Calculated properties

Nb2SiC (P6_3/mmc, hexagonal) (in the Nb2GaC lattice) was studied in PBEsol, where its electrical resistivity at 300 K equals 21.1 micro-ohm cm. Within PBEsol, ScZnGa5 (P4/mmm, tetragonal) (in the YZnGa5 lattice) is found to have an electrical resistivity at 300 K of 26.5 micro-ohm cm. Within PBEsol, Lu2Ga (I4/mmm) (on the lattice of Y2Ga) is found to have an electrical resistivity at 300 K of 44.4 micro-ohm cm. Within r2SCAN, HfZr2Ru3 (P4/mmm, tetragonal) is found to have an electrical resistivity at 300 K of 6.5 micro-ohm cm. V2ZnN (R-3m, rhombohedral) was studied in r2SCAN, where its electrical resistivity at 300 K equals 21.3 micro-ohm cm. Experimentally, unstrained ZrB2 (hexagonal, P6/mmm) has a resistivity of 9.2 μΩ cm. AlB2-type ZrB2 (P6/mmm) (+4.5% shear strain between [0001] and [1-100]) was studied in r2SCAN, where its electrical resistivity at 300 K equals 5.4 micro-ohm cm. Within PBEsol, Cu3Al (R-3m, rhombohedral) is found to have an electrical resistivity at 300 K of 4.7 micro-ohm cm. Within PBEsol, YHfPt4Si2 (P-6m2, hexagonal) is found to have an electrical resistivity at 300 K of 12.0 micro-ohm cm. Within r2SCAN, SbRh3 (Pm-3m, cubic) (in the VRh3 lattice) is found to have an electrical resistivity at 300 K of 10.3 micro-ohm cm. NiCu2Al3 (Cmmm, orthorhombic) (in the PtCu2Al3 lattice) was studied in PBEsol, where its electrical resistivity at 300 K equals 9.8 micro-ohm cm. Within PBEsol, Y2Ni3P4 (P-4m2) is found to have an electrical resistivity at 300 K of 28.9 micro-ohm cm. Within PBEsol, PtAu2 (P-3m1, trigonal) is found to have an electrical resistivity at 300 K of 3.4 micro-ohm cm.